Computed values

ordered Hf₀.₂₅Ti₀.₇₅N (space group P4/mmm, No. 123) by r²SCAN => formation energy -1.91 eV per atom
TiWIrAl (space group F4̄3m, No. 216) by r²SCAN => formation energy -0.39 eV per atom